DFT results

Within DFT-PBEsol, tetragonal CuFe2Ti2Zr in I4mm, No. 107 is found to have an energy of formation of -0.25 eV/atom. Within SevenNet-l3i5 (machine-learned potential), orthorhombic Ni5PtFe2 in Cmmm, No. 65 is found to have an energy of formation of -0.12 eV/atom. SrCa8Mg4 in I4/mmm was studied in DFT-PBEsol, where its energy of formation equals -0.02 eV/atom. monoclinic AlKSe2 in C2/c, No. 15 was studied in DFT-PBEsol, where its energy of formation equals -1.10 eV/atom. Within DFT (LDA), tetragonal Sn4CoFe in I422, No. 97 (remark: doubtful: it includes the strain energy of another functional's geometry) is found to have an energy of formation of 0.06 eV/atom. K4CuAgSb2 in C2/m was studied in SOGGA, where its energy of formation equals -0.27 eV/atom. Within RPA@r2SCAN, Ga2Si2O7 in C2/m is found to have an energy of formation of -2.58 eV/atom. Within DFT (r2SCAN), trigonal AuPdSb2 in P-3m1, No. 164 is found to have an energy of formation of -0.23 eV/atom.